First-principles data

At the HSE06 level, Hf3Zr3GeSi2 (P-62m) shows a theoretical band gap E_g of 0.00 eV.
At the GW (G0W0@r2SCAN) level, the (11-20) facet of LiN3 (R-3m) (film thickness 8.1 Å) (remark: doubtful) shows a theoretical minimum direct band gap of 7.806 eV.
According to r2SCAN+SOC, N substituting for C in Hf2PbC (P63/mmc) (1 in 8) (remark: doubtful: it includes the strain energy of another functional's geometry) has a substitutional energy of -0.92 eV.
According to WC, the (0 0 1) facet of VOF (P41212) (film thickness 9.1 Å) has a net spin moment of 0.67 μB per atom.
According to rev-vdW-DF2, Pb2SBr2 (Cmcm) has a heat of formation of -0.93 eV per atom.
According to PBEsol, a thin film exposing the (001) face of AgBS2 (around 9 Å in thickness, indices relative to the ordered structure's axes) has a VBM depth below vacuum of 5.95 eV.
According to HSE06, In7GeN6As2 (P1) (close dopant pair) (remark: doubtful: it includes the strain energy of another functional's geometry) has a pair binding energy (negative = bound) of -0.240 eV.
At the PBEsol level, Hf substituting for W in WCoPt2 (I4/mmm) (1 in 9) shows a density of states within about 0.4 eV of the Fermi energy of 0.969 states/eV per atom, a DOS spin polarization near E_F of -27.73 %, a net spin magnetization integrated over the cell of 5.918 Bohr magnetons and a largest atomic spin magnetic moment of 1.054 Bohr magnetons.
According to PBEsol, the (001) surface of ScIrGa2 (P21/m) (4.8 Å film) has a density of states within about 0.2 eV of the Fermi energy of 0.661 states/eV per atom.
According to PBEsol, In2SeS (Pmn21) (remark: doubtful: it relaxed to a cell whose proportions differ from the given one's by over 8%) has a heat of formation of -0.50 eV per atom.
At the HSE06 level, a neutral Ge vacancy in ZrCuGaGe (P4/nmm) (32-site supercell, all Δμ = 0 relative to the elemental phases) (remark: doubtful: it includes the strain energy of another functional's geometry) shows an energy of formation of 2.72 eV.
According to r2SCAN, the (0 1 0) facet of Pb3CdSeTe3 (Cm) (film thickness 11.0 Å) has a theoretical minimum direct band gap of 0.926 eV.